DFT results

| crystal | space group | functional | density of states within about 0.2 eV of the Fermi level [states/eV per atom] |
|---|---|---|---|
| Zr4AuCu | I422 | r²SCAN | 1.246 |